Calculated properties

| Formula | Space group | System | Functional | Remark | Result |
|---|---|---|---|---|---|
| CuInS2 | P63/mmc | Ni substituting for Cu, 1 in 8 | HSE | - | calculated HOMO-LUMO energy gap ΔE_HL 0.000 eV; total spin moment per cell 1 μ_B; maximum spin magnetic moment on a single atom 0.943 μ_B |
| InGaAlP3 | P3m1, #156 | (11-20) face, 4.0 Å film | GGA-PBEsol | - | calculated band-gap energy 2.06 eV |
| Ge4InBiSb2Te10 | Pm | - | GGA-PBEsol | doubtful: it includes the strain energy of another functional's geometry | enthalpy of mixing ΔH_mix from the Cm end members Ge2BiSbTe5 and Ge2InSbTe5 1.311 meV per atom |
| palladium diselenide | Pbca, #61 | neutral antisite palladium on the selenium sublattice (PdSe), 24-atom cell | optB88-vdW | - | density of electronic states g(E) within roughly 0.4 eV on either side of the Fermi level 0.576 states/eV per atom |